Computed values

compound  case  functional  remark  vertical electron affinity [eV]  adiabatic electron affinity [eV]  anion vertical detachment energy [eV]
gaseous Ni(MeCp)(OH)  name: hydroxo(methylcyclopentadienyl)nickel  r²SCAN-D4//ωB97X-D3(BJ)  not checked against measurements; the double hybrid and the other functionals disagree  0.53  0.86  1.46